Calculated properties

Calcium at the yttrium position (Ca<sub>Y</sub>) in Bi1 Cl6 Y1 [R-3, no. 148] was studied in r2SCAN+rVV10, against HSE06's band edges, where its defect's donor level, below the conduction-band bottom equals 4.56 eV, its dopant's acceptor level above the valence-band top equals 0.83 eV and its defect's deepest level, from the nearer band edge equals 0.83 eV. Interstitial H in RbSnBr3 [Cmc21] was studied in r2SCAN+rVV10, against HSE06's band edges, where its defect's donor level, below the conduction-band bottom equals 1.63 eV, its defect's acceptor level, above the valence-band top equals 1.02 eV and its defect's deepest level, from the nearer band edge equals 1.02 eV. Hydrogen in an interstitial position (H<sub>i</sub>) in K2 P2 Pd1 [Cmcm, no. 63] was studied in r2SCAN+rVV10, against HSE06's band edges, where its defect's donor level, below the conduction-band bottom equals 0.97 eV, its interstitial hydrogen's acceptor level above the valence-band top equals 0.88 eV and its defect's deepest level, from the nearer band edge equals 0.88 eV. Arsenic at the selenium position (As<sub>Se</sub>) in Ba2 Se4 Si1 [P2<sub>1</sub>/m, no. 11] was studied in r2SCAN, against HSE06's band edges, where its defect's donor level, below the conduction-band bottom equals 2.60 eV, its dopant's acceptor level above the valence-band top equals 1.22 eV and its defect's deepest level, from the nearer band edge equals 1.22 eV. Within r2SCAN+rVV10, against HSE06's band edges, antimony at the tellurium position (Sb<sub>Te</sub>) in Al1 K1 Te2 [I4/mcm, no. 140] is found to have a defect's donor level, below the conduction-band bottom of 2.25 eV, a dopant's acceptor level above the valence-band top of 1.13 eV and a defect's deepest level, from the nearer band edge of 1.13 eV. Hydrogen in an interstitial position (H<sub>i</sub>) in B2 C2 Ca1 [I4/mcm, no. 140] was studied in a hydrogen-like model (on r2SCAN's band mass), where its defect's donor level, below the conduction-band bottom equals 0.02 eV and its defect's deepest level, from the nearer band edge equals 0.02 eV. Within r2SCAN+rVV10, against HSE06's band edges, hydrogen in an interstitial position (H<sub>i</sub>) in La1 Na1 Se4 Si1 [Ama2, no. 40] is found to have a defect's donor level, below the conduction-band bottom of 1.27 eV, a defect's acceptor level, above the valence-band top of 1.52 eV and a defect's deepest level, from the nearer band edge of 1.27 eV. Within r2SCAN+rVV10, against HSE06's band edges, phosphorus at the sulfur position (P<sub>S</sub>) in S3 Y2 [Pnma, no. 62] is found to have a defect's donor level, below the conduction-band bottom of 0.28 eV, a dopant's acceptor level above the valence-band top of 1.13 eV and a defect's deepest level, from the nearer band edge of 0.28 eV. Within r2SCAN+rVV10, against HSE06's band edges, phosphorus at the sulfur position (P<sub>S</sub>) in Ac2 S2 Te1 [P-3m1, no. 164] is found to have a defect's donor level, below the conduction-band bottom of 2.26 eV, a dopant's acceptor level above the valence-band top of 1.07 eV and a defect's deepest level, from the nearer band edge of 1.07 eV. Scandium at the hafnium position (Sc<sub>Hf</sub>) in Hf1 O3 Pb1 [R3c, no. 161] was studied in r2SCAN, against HSE06's band edges, where its defect's donor level, below the conduction-band bottom equals 4.08 eV, its dopant's acceptor level above the valence-band top equals 0.39 eV and its defect's deepest level, from the nearer band edge equals 0.39 eV. Within r2SCAN+rVV10, against HSE06's band edges, hydrogen in an interstitial position (H<sub>i</sub>) in Re4 Se5 Te3 [P1, no. 1] is found to have a defect's donor level, below the conduction-band bottom of 0.54 eV, an interstitial hydrogen's acceptor level above the valence-band top of 0.91 eV and a defect's deepest level, from the nearer band edge of 0.54 eV. Phosphorus at the sulfur position (P<sub>S</sub>) in Li1 Rb1 S1 [P4/nmm, no. 129] was studied in r2SCAN+rVV10, against HSE06's band edges, where its defect's donor level, below the conduction-band bottom equals 3.21 eV, its dopant's acceptor level above the valence-band top equals 1.91 eV and its defect's deepest level, from the nearer band edge equals 1.91 eV.